We ran r²SCAN on tetragonal Sr2Ge4TeO12 in P4/nbm and found that its theoretical bandgap energy is 3.3 eV. When rhombohedral LiMgTiSbO6 in R3 is calculated with HSE06, the theoretical bandgap energy is 4.5 eV. We ran r²SCAN on Pt5Hg3 in P4/mmm and found that its theoretical bandgap energy is 0.0 eV. We ran an optimally tuned hybrid with spin-orbit coupling on CdBe4Te5 in I-4m2 and found that its theoretical bandgap energy is 2.6 eV. When rhombohedral Ag6(TeO6)(O2) in R-3 is calculated with r²SCAN, the theoretical bandgap energy is 0.1 eV. We ran r²SCAN on tetragonal Ta2Co5Ir in P4/mmm and found that its theoretical bandgap energy is 0.0 eV. We ran DD-r²SCANH with spin-orbit coupling on trirutile Al2TeO6 and found that its theoretical bandgap energy is 5.8 eV. When Tl2GeO3 in P21/c is calculated with r²SCAN, the theoretical bandgap energy is 2.8 eV.